Simulation summary

[RPBE ΔSCF on r²SCAN+rVV10 geometries] clean Ru(0001) surface, Ru atom (bonded to 5 C, and to 4 Ru of the surface) of intact adsorbed (benzene)(1,3-cyclohexadiene)ruthenium, coverage 0.99 × 10¹⁴ cm⁻² (remark: its lab check passed, but had no case like this; partly dissociated, with a bond stretched by over 18%; less sure for a transition metal in a compound): Ru 3d5/2 BE (vs. EF, one-point calibration to experiment) = 279.78 eV, ΔEB(Ru 3d5/2) relative to the substrate line = -0.21 eV